Compound, Symmetry, Theory, Atomic volume [Å³/atom]
AgZn3, "I4/mmm, no. 139", PBEsol, 14.5
MoTaCN, "P31m, no. 157", r2SCAN, 11.3